{"formula": "gas-phase reaction TiCl3(OH) → TiCl2(OH) + Cl", "xc": "CCSD(T)//PBE0-D3(BJ)", "bond dissociation enthalpy at 298 K [kJ/mol]": 377.8}
{"formula": "gas-phase reaction Hf(NEt2)(OMe)3 → Hf(NEt2)(OMe)2 + OMe", "xc": "PBE0-D3(BJ)", "remark": "not checked against measurements", "bond dissociation enthalpy at 298 K [kJ/mol]": 463.7, "entropy of reaction, ΔS_rxn (T = 298 K, P = 1 bar) [J/(mol K)]": 168}
{"formula": "gas-phase reaction NbF5(NH3) → NbF5 + NH3", "xc": "ωB97M-V//PBE0-D3(BJ)", "remark": "not checked against measurements", "bond dissociation enthalpy at 298 K [kJ/mol]": 116.4, "ΔG_rxn at 298 K and 1 bar [kJ/mol]": 73, "ΔG_rxn at 500 K and 1 bar [kJ/mol]": 43, "ΔG_rxn at 700 K and 1 bar [kJ/mol]": 15}
{"formula": "gas-phase reaction GaCl2(hfac) → GaCl2 + hfac", "case": "hfac: hexafluoroacetylacetonato", "xc": "PBE0-D3(BJ)", "remark": "not checked against measurements", "bond dissociation enthalpy at 298 K [kJ/mol]": 416.8, "entropy of reaction, ΔS_rxn (T = 298 K, P = 1 bar) [J/(mol K)]": 218}
{"formula": "the gas-phase reaction GeCl3(OEt) → GeCl3 + OEt", "xc": "PBE0-D3(BJ)", "remark": "not checked against measurements", "bond dissociation enthalpy at 298 K [kJ/mol]": 333.0, "entropy of reaction, ΔS_rxn (T = 298 K, P = 1 bar) [J/(mol K)]": 191}
{"formula": "gas-phase reaction Zn(NMe2)2 → Zn(NMe2) + NMe2", "xc": "r2SCAN-D4//PBE0-D3(BJ)", "remark": "not checked against measurements", "bond dissociation enthalpy at 298 K [kJ/mol]": 262.4}
{"formula": "the gas-phase reaction AlCl → Al + Cl", "xc": "ωB97M-V//PBE0-D3(BJ)", "remark": "not checked against measurements", "bond dissociation enthalpy at 298 K [kJ/mol]": 516.8, "ΔG_rxn at 298 K and 1 bar [kJ/mol]": 486, "ΔG_rxn at 500 K and 1 bar [kJ/mol]": 465, "ΔG_rxn at 700 K and 1 bar [kJ/mol]": 444}
{"formula": "gas-phase reaction ZrF(OH)3 → Zr(OH)3 + F", "xc": "ωB97M-V//PBE0-D3(BJ)", "remark": "not checked against measurements", "bond dissociation enthalpy at 298 K [kJ/mol]": 647.2, "ΔG_rxn at 298 K and 1 bar [kJ/mol]": 608, "ΔG_rxn at 500 K and 1 bar [kJ/mol]": 583, "ΔG_rxn at 700 K and 1 bar [kJ/mol]": 558}
{"formula": "the gas-phase reaction NbMeF4 → NbF4 + Me", "xc": "ωB97M(2)//PBE0-D3(BJ)", "remark": "not checked against measurements", "bond dissociation enthalpy at 298 K [kJ/mol]": 233.7}
{"formula": "gas-phase reaction GeCl3I → GeCl3 + I", "xc": "PBE0-D3(BJ)", "bond dissociation enthalpy at 298 K [kJ/mol]": 240.6, "entropy of reaction, ΔS_rxn (T = 298 K, P = 1 bar) [J/(mol K)]": 138}
{"formula": "gas-phase reaction InH2(OEt) → InH(OEt) + H", "xc": "r2SCAN-D4//PBE0-D3(BJ)", "remark": "not checked against measurements", "bond dissociation enthalpy at 298 K [kJ/mol]": 277.4}
{"formula": "gas-phase reaction SeH(OH) → SeH + OH", "xc": "CCSD(T)//PBE0-D3(BJ)", "remark": "not checked against measurements", "bond dissociation enthalpy at 298 K [kJ/mol]": 253.1}
{"formula": "the gas-phase reaction Si(iPr)F3 → SiF3 + iPr", "xc": "ωB97M(2)//PBE0-D3(BJ)", "bond dissociation enthalpy at 298 K [kJ/mol]": 397.2}
{"formula": "gas-phase reaction SnH2Me2 → SnH2Me + Me", "xc": "ωB97M-V//PBE0-D3(BJ)", "bond dissociation enthalpy at 298 K [kJ/mol]": 290.5, "ΔG_rxn at 298 K and 1 bar [kJ/mol]": 243, "ΔG_rxn at 500 K and 1 bar [kJ/mol]": 210, "ΔG_rxn at 700 K and 1 bar [kJ/mol]": 176}
{"formula": "the gas-phase reaction AsMe2(NEtMe) → AsMe2 + NEtMe", "xc": "ωB97M-V//PBE0-D3(BJ)", "remark": "not checked against measurements", "bond dissociation enthalpy at 298 K [kJ/mol]": 234.1, "ΔG_rxn at 298 K and 1 bar [kJ/mol]": 176, "ΔG_rxn at 500 K and 1 bar [kJ/mol]": 136, "ΔG_rxn at 700 K and 1 bar [kJ/mol]": 98}
{"formula": "the gas-phase reaction As(tBu)Cl2 → AsCl2 + tBu", "xc": "ωB97M(2)//PBE0-D3(BJ)", "bond dissociation enthalpy at 298 K [kJ/mol]": 254.5}